Simulation summary

orthorhombic vanadium oxydibromide [Immm, #71], 2D sheet, 1 layer thick by HISS (remark: doubtful: this k-mesh is coarse for a metal) => electron affinity χ 6.1 eV
tetragonal Mn₄Co₅Ni [P4/mmm, #123], neutral vacancy on the Ni sublattice, 40-site supercell by DFT-r2SCAN => average outward displacement of the defect's nearest neighbors -0.017 Å, displacement d_max of the most displaced host atom 0.062 Å
rhombohedral FrRuF₆(11-20) slab [R-3m, #166], 4.1 Å slab by r2SCAN+D3(BJ) => highest spin magnetic moment among all atomic sites 1.835 Bohr magnetons
orthorhombic SrIrIn₂Ga₂ [Pmma, #51], neutral Ir self-interstitial, 24-atom supercell, elemental reference states by r2SCAN+SOC (remark: doubtful: it includes the strain energy of another functional's geometry) => formation energy E_f 0.5 eV
Mg6CrMnO8 [P4/mmm] by HSE12s => highest spin magnetic moment among all atomic sites 4.434 Bohr magnetons
tetragonal CaLa₂SbN [P4/mmm, #123] by DFT-r2SCAN => unit cell dimension a 5.065 Å, c-axis length 4.912 Å
TaWC2, (11-20) film, about 7 Å thick, with Mo for the outermost Ta by optB88-vdW => D(E) averaged from about 0.2 eV below to about 0.2 eV above EF 0.583 states/eV per atom
tetragonal BaPtIrGe₂ [I-4m2, #119] by DFT-r2SCAN => unit cell dimension a 4.099 Å, c-axis length 13.09 Å